Computed values

formula  space group  case  functional  remark  static dielectric constant
Na3SeO4H  P-43m  -  SG4  -  7.6
Y4Lu2WO12  P-1, #2  -  PBEsol  -  23.0
CsYIn2I4Br2  P1, #1  -  r2SCAN  doubtful: this method may have relaxed the cell to another structure than the given one  11.6
CsK3RbF5  Cm, #8  -  r2SCAN  -  6.7
CdHfN2  R-3m  -0.8% biaxial strain in the (0001) plane  r2SCAN  doubtful: two programs disagree under PBEsol  58.7
PoGa2S4  I4/m, #87  -  r2SCAN  -  12.8
LiNbOsPb  F-43m  -  LDA  doubtful  49.6
KRbAl2Te4  P2/m, #10  -  LDA  -  12.4